missing O atom with H added, near the boundary of amorphous La2O3 on amorphous SiO2, depth in a-SiO2 = 1.6 Å, relative to interface 1 by HISS (remark: one site in one model; a metastable level in HSE06; the passivant doesn't stay bonded at the defect; its depth differs with its charge; the same calculation in HSE06 missed its lab check) → +1/0 trap level above the valence band edge of amorphous La2O3 4.96 eV
missing O atom with N added, near the boundary of amorphous La2O3 on amorphous HfO2, depth in a-HfO2 = 0.5 Å, relative to interface 1 by HISS (remark: one site in one model; a metastable level in HSE06; the same calculation in HSE06 missed its lab check) → 0/-1 trap level above the valence band edge of amorphous La2O3 2.08 eV